Calculated properties

crystal & space group & system & functional & sum of La atomic spin populations [electrons] & sum of O atomic spin populations [electrons] & sum of Sr atomic spin populations [electrons] \\
\hline
hexagonal La$_{2}$O$_{3}$ & P$\bar{3}$m1, no. 164 & complex formed by a substitutional Sr impurity at the La site and the O vacancy, charge 0, spin 1/2, on the O site with 6 La at a mean 2.73 Å, about Cs symmetry & DD-PBE0 on HSE06 geometries & 0.64 & 0.25 & 0.11 \\